Simulation summary

- Ga2AlSb3 (I-4m2): r²SCAN+rVV10 and r²SCAN (remark: signs depend on the cell's orientation) piezoelectric charge coefficient d15 -4.0 pC/N, piezoelectric charge coefficient d31 -1.9 pC/N
- Fe$_{6}$Si$_{2}$B (#189): r²SCAN root-mean-square displacement of Fe along one axis at 298 K 0.067 Å, root-mean-square displacement of Si along one axis at 298 K 0.068 Å, root-mean-square displacement of B along one axis at 298 K 0.079 Å
- Ba$_{2}$SrIn$_{2}$O$_{6}$ (barium strontium indium oxide) (#139): r²SCAN formation energy per atom -2.45 eV/atom
- Ca$_{3}$AsCl$_{3}$ (#221), holes in the valence band: HSE06 with spin–orbit coupling maximum PF/τ at 300 K 5.3 ×10¹⁰ W/(m K² s), maximum PF/τ at 600 K 19 ×10¹⁰ W/(m K² s), maximum PF/τ at 900 K 37 ×10¹⁰ W/(m K² s)